First-principles data

Formula	Case	Functional	Remark	Result
amorphous SiO<sub>2</sub> with a surface OH density of 4.1 nm⁻²	reaction O-H* + O-B(OEt)2* → (O)2B(OEt)* + EtOH (later ligand exchange; following O-H* + B(OEt)3 → O-B(OEt)2* + EtOH; the grafted B is bonded to one O of the surface), calculated in a cell of 1.45 square nanometers	transition-state theory on RPBE//r2SCAN+rVV10	r2SCAN+rVV10 missed its lab check on barriers; one patch of a glass that a learned potential made	log10 of the barrier-crossing rate constant (k in s⁻¹) at 100 °C 0.4; log10 of the barrier-crossing rate constant (k in s⁻¹) at 200 °C 2.7; log10 of the barrier-crossing rate constant (k in s⁻¹) at 300 °C 4.1; log10 of the barrier-crossing rate constant (k in s⁻¹) at 400 °C 5.2
β-Si<sub>3</sub>N<sub>4</sub>(0001) with 6.0 × 10^14 cm⁻² NH<sub>2</sub> and 6.0 × 10^14 cm⁻² NH	etch step (*N)2(*NH)Si(NH2) + HF(g) + MeOH(g) → (*N)2(*NH)SiF + CH3OH(g) + NH3(g) (HF replacing NH2, with MeOH as the proton's relay), simulation cell with a 1.50 nm² cross-section parallel to the surface	transition-state theory on RPBE//r2SCAN+rVV10	r2SCAN+rVV10 missed its lab check on barriers; other bonds change too	log10 of the unimolecular rate constant in s⁻¹ at 25 °C, adsorbed state to transition state -11.7; log10 of the unimolecular rate constant in s⁻¹ at 250 °C, adsorbed state to transition state -1.0; log10 of the unimolecular rate constant in s⁻¹ at 600 °C, adsorbed state to transition state 4.7